Computed values

compound, system, theory, result
hcp Re, (0001) in-plane biaxial strain of -0.75%, PET-OMAD-S (machine-learned potential), total energy per atom referenced to zero strain 2.625 meV/atom; average in-plane stress (tensile positive) -3.711 GPa
Sn2ZnO3, "two-dimensional crystal, in-plane strain: +4%, biaxial", HSE03, calculated band gap E_g 2.85 eV